Calculated properties

[B3LYP-D4/C-PCM] intermediate in the aqueous cleavage of the Ge-Si bond of GeH2(SiH3)-SiH3 (a cluster model of SiGe) by water (helped by F⁻), 3 further explicit waters, etchant at 1 mol/L, direct path with no adduct; at this point: with the bond broken and a new group on the center: distance between the central Ge and the leaving Si = 4.282 Å, length of the new Ge-O bond = 1.839 Å, angle subtended at the central atom by the added group and the leaving group = 83 °
[ωB97M-V/C-PCM//B3LYP-D4] reaction of PO(OH)2-OPO(OH)2 (phosphosilicate glass model cluster) with HF in water to break the P–O bond, explicit solvation by 3 further H2O, 1 mol dm⁻³ etchant, by an associative mechanism (remark: this method missed its lab check; the change with temperature is unreliable): log10 of the Eyring rate constant per bond (s⁻¹) at 80 °C and 1 M etchant = 0.2
[RPBE] regular Al-O bond near the interface of amorphous Al2O3 on β-Ga2O3(-201), 1.7 Å into the amorphous Al2O3 from interface 1, total charge 0, reaction: among the atoms of Al-O + H2, a step that breaks Al-O and forms Al-H (remark: one path at one site in one model; a more direct path may be much lower; an end point may not be fully relaxed; not checked against measurements): apparent activation energy relative to the separated neutral site and gas-phase H2 = 3.09 eV
[ωB97X-D3(BJ)] gaseous YI, name: yttrium monoiodide: charge on the Y atom from Hirshfeld population analysis (HPA) = 0.23 e, charge on the I atom from Hirshfeld population analysis (HPA) = -0.23 e
[DFT-r2SCAN] amorphous InGaZnO4 of low density (5.53 g/cm³), H atom (neighbours Zn at 1.71 Å (which has 3 O), In at 2.15 Å (5 O); nearest O at 2.63 and 2.70 Å) at an O vacancy holding one H (charge -1; as H on metal; the missing O was bonded to 1 In, 1 Ga and 1 Zn; nearest metals Zn at 1.8 Å, In at 2.4 Å, Ga at 2.8 Å, In at 2.9 Å and Zn at 3.0 Å) (remark: such values missed their lab check, which had only other elements; a learned potential made the glass; metals trap two of the electrons, and in HSE06 such forms are almost never as stable as charge +1; includes a lasting rearrangement of the glass): ²H QCC (C_Q) = 0.049 MHz, quadrupolar asymmetry = 0.13
[PBEsol + Landauer transport] P at the Σ5 (210)[001] symmetric tilt grain boundary in fcc Ir, substituting for Ir, 6.05 solute atoms per nm² (remark: the same calculation in r2SCAN missed its lab check on pure metals' clean boundaries; the solute changed the boundary's structure; may not be converged): solute-induced increase in specific grain boundary resistance = 0.367 fΩ m², ASR (area-specific resistance) = 0.815 fΩ m², mean electron reflectivity = 62.7 %, Landauer G/A = 0.7701 ×10¹⁵ S/m²
[scalar-relativistic ωB97M-V] an isolated pair of neutral Cu and Xe atoms, lowest electronic state found, relative to the separate atoms (remark: not checked against measurements): interatomic potential at 1.3 Å = 43.40 eV, interatomic potential at 1.4 Å = 28.48 eV, interatomic potential at 1.5 Å = 18.70 eV, interatomic potential at 1.6 Å = 12.24 eV, interatomic potential at 1.8 Å = 5.121 eV, interatomic potential at 2 Å = 2.066 eV
[DFT-HSE06] Si, Ga_Si-Fe_i, charge +1, spin 2, about Cs symmetry, nucleus: Si with 4 Si at 2.36 to 2.42 Å and 1 Fe at 2.72 Å, 2.72 Å from the atom with the most spin (remark: the isotropic part lacks core polarization): isotropic ²⁹Si hyperfine parameter A_iso = -6.12 MHz, ²⁹Si anisotropic HFCC A_aniso (A∥ = A_iso + 2A_aniso) = -1.40 MHz
[HSE06 ΔSCF on r²SCAN+rVV10 geometries] α-cristobalite SiO2(101) with 4.9 Q³ silanols/nm², surface O atom (bonded to H and Si, and to Ru of the adsorbate; 0.1 Å above the adsorbate-free surface's top heavy atom) beside the adsorbed product of the step O-Ru(C5H5)* + N2H4 → O-Ru(NHNH2)* + CpH (earlier: RuCp2 binds at O-H and loses Cp as CpH), coverage 0.61 × 10¹⁴ cm⁻² (remark: its lab check passed, but had no case like this; the product may have lower forms): O 1s core-level binding energy (CLBE, from the surface's pre-adsorption vacuum level, aligned to one measured peak) = 539.78 eV, EB(O 1s) − EB(substrate O 1s) = 1.83 eV
[rev-vdW-DF2] gaseous ZnC12H20N2S4, the monomer of Zn2(C6H10NS2)4 (C6H10NS2 has SMILES S=C([S-])N1CCCCC1), from the crystal with space group P-1, 1 formula unit per primitive cell: dipole moment magnitude = 0.85 D
[transition-state theory on optB88-vdW//r²SCAN+rVV10] amorphous Si3N4 film surface with NH2 and NH site densities of 4.3 and 4.3 nm⁻², respectively, reaction N-H* + Hf(NMe2)4 → N-Hf(NMe2)3* + HNMe2 (Hf(NMe2)4 = tetrakis(dimethylamido)hafnium) at a full inhibitor layer of pivalic acid (bound by tBuCOOH + NH2* → C5H9O2* + NH3; 3.4 per nm²), less one molecule per cell,, in-plane cell area 1.16 nm², pressure of the gas 10 Pa (remark: not checked against measurements; its edge-sharing tetrahedra may be unusually reactive; one patch of a glass that a learned potential made; the slab has a lower form; with estimated vibrations): log10 of the site-normalized net reaction rate in s⁻¹ at 150 °C, with competing channels neglected = -25.3, log10 of the site-normalized net reaction rate in s⁻¹ at 250 °C, with competing channels neglected = -21.7, log10 of the site-normalized net reaction rate in s⁻¹ at 350 °C, with competing channels neglected = -19.3
[HSE06 on r²SCAN geometries] amorphous In-Ga-Zn oxide (In:Ga:Zn = 2:3:1), O atom (bonded to 1 In and 2 Ga; 3.88 Å from the defect) at an O vacancy holding one H (charge +1; as H on metal; the missing O was bonded to 1 In and 2 Ga; nearest metals Ga at 1.8 Å, In at 2.2 Å, Ga at 2.9 Å, Ga at 3.4 Å and Ga at 3.6 Å) (remark: such values missed their lab check; a learned potential made the glass; includes a lasting rearrangement of the glass): ¹⁷O quadrupole coupling constant (C_Q) = 5.07 MHz
[rev-vdW-DF2] HCOO adsorbed on Mo(110) with an O precoverage of 6.2 nm⁻², simulation cell of 1.12 nm² in the surface plane (remark: this method missed its lab check on clean surfaces): energy of formation from H2O(g), CH4(g) and H2(g) = 0.20 eV, E_ads − E_ads(clean surface), positive if weaker = 0.35 eV
[ωB97M-V//PBE0-D3(BJ)] gas-phase reaction TeH(OMe) → TeH2 + HCHO (remark: not checked against measurements): enthalpy change of the reaction at 298 K = 22.9 kJ mol⁻¹, Gibbs energy change on reaction at 298 K and 1 bar = -18 kJ mol⁻¹, Gibbs energy change on reaction at 500 K and 1 bar = -46 kJ mol⁻¹, Gibbs energy change on reaction at 700 K and 1 bar = -73 kJ mol⁻¹
[DFT-HSE06] m-HfO2, W_Hf-H_i, lowest formation energy configuration for each q (remark: the supercell may bias an open shell's anisotropy; not checked against measurements): lowest principal elastic dipole moment at charge +1 and EF = Ev (positive sign: defect expands the lattice) = -4.2 eV, intermediate principal value of the force dipole tensor (elastic dipole, positive for dilation of the crystal) in the +1 charge state, EF at the valence band top = -2.1 eV, maximum eigenvalue of the elastic dipole tensor Pij for q = +1 and EF = E_VBM (positive = expansive) = 0.9 eV
[r²SCAN+rVV10] hydroxylated rutile SnO2(110), with 4.7 terminal OH and 4.7 bridging OH per nm², after adsorbing 0.8 HCl per nm², 1.29 nm² cell (remark: from a provisional projection; sensitive to the slab's thickness): mean ICOHP for Cl-Sn pairs where the added Cl binds to 1 Sn = -4.31 eV, mean chlorine–tin bond order (ICOBI) for added chlorine bound to 1 Sn = 0.56
[r²SCAN+rVV10] unpassivated, adsorbate-free Si(001) surface, 2×1, reaction AsH3(g) → AsH2* + H* (dissociative adsorption; AsH2 goes to the Si atom and H to the P atom) at the two atoms of one dimer (bare Si and bare P), 2.36 nm² slab cell (remark: not checked against measurements): reaction energy with the separated reactants as the zero of energy, to the product = -1.62 eV
[LAK on r²SCAN geometries] non-crystalline In–Ga–Zn oxide with [In]:[Ga]:[Zn] = 5:1:3, Zn atom (bonded to 4 O; 3.56 Å from the defect) at interstitial H (charge +1; as a hydroxyl; nearest metals Ga at 2.4 Å, Zn at 2.5 Å, Zn at 2.6 Å, Zn at 3.1 Å and Ga at 3.2 Å) (remark: such values missed their lab check; a learned potential made the glass; includes a lasting rearrangement of the glass): zinc-67 quadrupolar coupling C_Q = 43.1 MHz
[scalar-relativistic LDA] pair of neutral H and K atoms in vacuum, lowest-energy state found, with respect to the isolated atoms (remark: not checked against measurements): interatomic potential at 0.6 Å = 42.05 eV, interatomic potential at 0.7 Å = 26.16 eV, interatomic potential at 0.8 Å = 17.10 eV, interatomic potential at 0.9 Å = 11.54 eV, interatomic potential at 1 Å = 7.736 eV, interatomic potential at 1.1 Å = 5.095 eV
[DFT-r2SCAN] non-crystalline In–Ga–Zn oxide with [In]:[Ga]:[Zn] = 1:1:2, O atom (bonded to 1 In and 3 Zn; 2.89 Å from the defect) at interstitial H (charge +1; as a hydroxyl; nearest metals Zn at 2.3 Å, Zn at 2.6 Å, Zn at 2.6 Å, In at 2.7 Å and In at 2.8 Å) (remark: not checked against measurements; a learned potential made the glass; without the cell's charged background, about 0.2 eV higher per unit of positive charge; with the core hole its sign may differ): O 1s BE shift (initial state only) vs. mean O BE of the defect-free film = -0.38 eV, O 1s BE shift (initial state only, same atom, defective minus pristine) = -0.10 eV
[HSE06 on r²SCAN+rVV10 geometries] 180° ferroelectric domain wall parallel to (100) in the polar orthorhombic (Pca2_1) phase of Hf0.5Zr0.5O2, with the tetragonal pattern reversed and the polar layers in register, cations ordered in planes that alternate along b (remark: not checked against measurements): DW energy = 292.3 mJ/m², domain-wall migration barrier for a one-step move of the whole wall, oxygen crossing the cation plane = 49.4 mJ/m²
[transition-state theory on rev-vdW-DF2//r²SCAN+rVV10] a-TiO2 (4.1 OH/nm²), reaction MoOF4 → MoOF3* + F*, in-plane cell area 1.46 nm², pressure of the gas 10 Pa (remark: this method missed its lab check on sticking probabilities; a lower path may exist; one patch of a glass that a learned potential made; the product can fall back, so it assumes a further step that takes 1 s; with estimated vibrations): log10 of the site-normalized net reaction rate in s⁻¹ at 150 °C, with competing channels neglected = -2.1, log10 of the site-normalized net reaction rate in s⁻¹ at 250 °C, with competing channels neglected = -4.4, log10 of the site-normalized net reaction rate in s⁻¹ at 350 °C, with competing channels neglected = -6.0, log10 of the site-normalized net reaction rate in s⁻¹ at 450 °C, with competing channels neglected = -7.1
[RPBE + dilute-defect thermodynamics with r²SCAN vibrations] Pd2Si (P-62m), Si vacancy, site of multiplicity 1 and symmetry -62m (remark: the same calculation in r2SCAN missed its lab check on diffusion in compounds; the vibrations may not be converged with the k-points; the crystal distorts easily, so it may depend on the cell; may be far off, as the crystal is nearly unstable): lg cd at thermal equilibrium, 400 °C, stoichiometric material, cd per lattice site = -12.2, log₁₀ of the thermal-equilibrium defect concentration per lattice site at 400 °C for an 0.2 at.% Pd excess = -7.0, log₁₀ of the thermal-equilibrium defect concentration per lattice site at 400 °C for an 0.2 at.% Si excess = -18.3
[r²SCAN-D4//ωB97X-D3(BJ)] CHF2CHF(g) dissociating to CHF2(g) and CHF(g), parent molecule: 1,2,2-trifluoroethyl radical (remark: not checked against measurements): BDE at 0 K = 3.83 eV
[PBE0-D3(BJ)//ωB97X-D3(BJ)] gas-phase ion-pair formation e⁻ + FeCpCl → FeCl⁺ + Cp⁻ + e⁻ (remark: not checked against measurements): thermochemical threshold at 0 K = 9.96 eV
[DFT-r2SCAN] hcp Re (11-24)[1-100] symmetric tilt grain boundary (remark: not checked against measurements): ideal work of separation referenced to relaxed pristine surfaces = 5.64 J/m2, Griffith work of fracture of the perfect crystal on the boundary planes = 7.24 J/m2
[DD-PBE0 on HSE06 geometries] BN (F-43m), vacancy of B, charge 0, spin 3/2, about Td symmetry, nucleus: B with 4 N at 1.56 Å, 2.97 Å from the atom with the most spin, mean of 6 alike: ¹¹B isotropic HFCC = -0.34 MHz, axial part b of the boron-11 hyperfine tensor (where A∥ = a + 2b) = 0.37 MHz, ¹¹B quadrupolar coupling constant CQ = -0.03 MHz, ∫(ρ↑ − ρ↓) dV over the atom's Voronoi cell = 0.000 electrons
[DFT-HSE06] interstitial O2 in amorphous Ga-Zn-O (Ga:Zn = 1:1), referenced to O2 gas with the Fermi level at the bottom of the conduction band, in the configuration beside a void that for defect charge 0 is triplet O2, one oxygen atom bonded to no metal and the other to zinc at 2.39 Å (remark: a learned potential made the glass; not checked against measurements, and a related check on crystals missed; without dispersion; one site in one model): defect formation energy E^f[X^q] for q = 0 = 1.52 eV, defect formation energy E^f[X^q] for q = -1 = 0.55 eV, defect formation energy E^f[X^q] for q = -2 = -0.67 eV
[DFT-r2SCAN] amorphous In-Ga oxide (In:Ga = 1:2), Ga atom (bonded to 4 O; 3.60 Å from the defect) at an O vacancy holding two H (charge 0; as two H on metals; the missing O was bonded to 4 Ga; nearest metals Ga at 1.6 Å, Ga at 2.1 Å, Ga at 2.3 Å, Ga at 2.3 Å and Ga at 3.2 Å) (remark: such values missed their lab check; a learned potential made the glass): ⁷¹Ga C_Q = 15.9 MHz, quadrupolar asymmetry = 0.83
[ωB97X-D3(BJ)] gaseous Fe(CO)2, name: dicarbonyliron: centre-to-ligand Fe–C distance = 1.826 Å, C-Fe-C bond angle = 180 °
[rev-vdW-DF2] CH3CH on CsCl-type RuSi(110) terminated by both Ru and Si: d(C_ads–Si_surf), shortest = 1.87 Å, d(C_ads–Ru_surf), shortest = 2.17 Å, d(H_ads–Ru_surf), shortest = 1.84 Å, largest C-H bond length inside the adsorbate = 1.19 Å, d_C–C of the adsorbed species = 1.53 Å
[rev-vdW-DF2 on r²SCAN+rVV10 geometries] phosphosilicate glass (PSG) with P:Si = 1:8 (Si32P4O74 model), one Ar atom, energetically preferred site in one glass model, centered 3.13 Å from the nearest atom of the unperturbed network, closest approach Ar–O at 3.17 Å (remark: not checked against measurements; the glass is a bond-switching model): incorporation energy E_inc (free-gas reference, negative means bound) = -0.21 eV